Calculations on cubic perovskite TlNiF3 [Pm-3m] with r2SCAN+SOC (remark: not the ground state) yield a magnetic moment of 0.4 μB per atom. As measured, TlNiF3 (6H, P63/mmc) has a saturation moment per atom of 0.084 μB (77 K).
Calculations on Li3BiSe4 [I4/mmm] with HSE06 hybrid DFT yield a density of states within about 0.2 eV of the Fermi level of 0.531 states/eV per atom.
Calculations on triclinic Pb₅GeO₈ [P1̄] (+1% biaxial strain in the (001) plane) with LAK yield a calculated smallest direct gap of 2.753 eV.
Calculations on orthorhombic HZnOF [Pmn2₁] with DFT (PBEsol) yield a calculated band gap of 2.6 eV. As measured, HZnOF (Pna21) has an optical gap of 3.25 eV (298 K, indirect transition assumed in Tauc analysis, UV-Vis Tauc plot).